DFT results

Hf2ZrN2 [R-3m] by PET-MAD-S 1.6 (machine-learned potential) (remark: without LO-TO splitting) → top optical phonon 472 cm⁻¹
Li6Cl2I3Br [P1] by r²SCAN → hole mass (harmonic mean over directions) 1.182 m_e, highest zone-centre vibration of the computed cell 366.3 cm⁻¹, energy of mixing from Li3ClI2 and Li3ClBr2 in the Imm2 structure 3.374 meV/atom